Calculated properties

[HSE06-D3(BJ) on r²SCAN+rVV10 geometries] one Ar atom on free-standing graphene with a four-atom hole (one C and its three neighbours) (remark: r2SCAN+rVV10 missed its lab check on the few such cases measured; partly strain, at r2SCAN+rVV10's lattice constant): transition-state energy E_TS for crossing the membrane, relative to the free gas = 4.92 eV
[RPBE-D3(0) on r²SCAN+rVV10 geometries] one O2 molecule on free-standing monolayer 1H-MoS2 with a vacancy of one Mo and three of its S neighbours (cut from the upper face) (remark: r2SCAN+rVV10 missed its lab check on the few such cases measured; the defect has reconstructed, with an atom moved to another site; one such state, which may not be the lowest): dissociative chemisorption energy relative to the free gas molecule = -3.43 eV
[r²SCAN+rVV10] one Ne atom on free-standing monolayer 1H-MoS2 with two neighbouring S vacancies in the upper face (remark: r2SCAN+rVV10 missed its lab check on the few such cases measured; bonds of the sheet break open; new bonds form within the sheet): transition-state energy E_TS for crossing the membrane, relative to the free gas = 7.32 eV, activation energy E_a for passing through the sheet, starting from the upper-side physisorption well = 7.40 eV
[r²SCAN+rVV10] one He atom on defective freestanding ML 1H-WSe2 (single Se vacancy in the top plane) (remark: r2SCAN+rVV10 missed its lab check on the few such cases measured): transition-state energy E_TS for crossing the membrane, relative to the free gas = 5.10 eV, upper-side physisorption energy E_ads, negative for binding = -0.022 eV, activation energy E_a for passing through the sheet, starting from the upper-side physisorption well = 5.12 eV
[rev-vdW-DF2 on r²SCAN+rVV10 geometries] one Ar atom on free-standing pristine monolayer 1H-WSe2 (remark: r2SCAN+rVV10 missed its lab check on the few such cases measured; bonds of the sheet break open; new bonds form within the sheet): energy at the in-pore minimum relative to the free gas = 9.73 eV